DFT results

LiYSnBi [P4/nmm] (wavelength: 1550, thickness: 10) was studied in DFT-r2SCAN, where its least plasma energy over polarisations equals 2.43 eV, its ratio of the second-greatest to the greatest of the three principal plasma energies equals 1, its reflectance at 1550 nm equals 77 %, its plasmonic quality −ε1/ε2 at 1550 nm equals 1.57, its lightness L* equals 68 and its redness a* equals 1.